First-principles data

AlScCl₆ [R3, no. 146] / PET-OMat-S+D3(BJ) (machine-learned potential) / C44: 4.19 GPa
AgCuIn₂ [P3m1, no. 156] / r2SCAN / DOS within ~0.2 eV of EF: 0.330 states/eV per atom / mean magnitude of the group velocity on the Fermi surface: 9.706 10⁵ m/s
B2 YZn / PBE (remark: without LO-TO splitting) / highest optical phonon frequency at Γ: 140 1/cm
InAlP2 [P3m1], +3% uniaxial strain along [1-100] / PBEsol / directionally averaged hole effective mass (harmonic mean): 0.257 m_e / ΔE vs. the undeformed cell: 6.311 meV/atom / uniaxial stress (+ tensile, − compressive): 3.068 GPa
tetragonal PTO / HSEsol / theoretical direct band gap: 3.465 eV
Co₉PtNi₂ [P4/mmm, no. 123] / r2SCAN+rVV10 / magnetic moment per atom: 1.5 μ_B/atom
CuIn₃ [P4/mmm, no. 123] / PBE (remark: doubtful) / DOS within ~0.2 eV of EF: 0.384 states/eV per atom
Sr3GeSe [P3m1] / r2SCAN / heat of formation: -1.0 eV per atom
Ta2NbTiN4 [P3m1], +1% biaxial strain in the (0001) plane / WC / theoretical Eg: 0.0 eV
strontium iodide [Fm3̄m, no. 225], +3% equibiaxial strain in (001), other strain components zero / r2SCAN / theoretical Eg: 3.5 eV
PbCdSSe [R3m, no. 160], (0001) in-plane biaxial strain of -1.5% / PBE0 / theoretical direct band gap: 2.558 eV
antiperovskite Sc₃InC [Pm3̄m, no. 221] / PET-MAD-S 1.6 (machine-learned potential) / incompressibility: 98 GPa
Mg₂CuO₃ [Immm, no. 71], ε_[010] = -1.6%, uniaxial / PBE / a: 3.039 Å / b-axis lattice constant: 4.175 Å / length of lattice vector c: 9.083 Å / ρ: 4.616 g/cc / avg. NN distance rNN: 2.088 Å / distance from magnesium to the closest atom in its first coordination shell: 2.088 Å
layered hexagonal aluminum nitride / PBEsol / incompressibility: 215 GPa; vs lab value: AlN (wurtzite, P63mc): bulk modulus = 211 GPa
ordered HfSn₀.₅Si₀.₂₅Ge₀.₂₅O₄ [P4̄m2, no. 115], ε_[110] = +1.6%, uniaxial / SevenNet-l3i5 (machine-learned potential) / ΔE vs. the undeformed cell: 1.189 meV/atom / uniaxial stress (+ tensile, − compressive): 1.954 GPa
Cd3S2Se [P3m1] / r2SCAN (remark: without LO-TO splitting) / highest optical phonon frequency at Γ: 291 1/cm